DFT results

- CsZr2Te3 (P-6m2): a learned potential energy of the lowest competing structure found in a search relative to this crystal (both relaxed with a machine-learning potential, not DFT) -31 meV atom⁻¹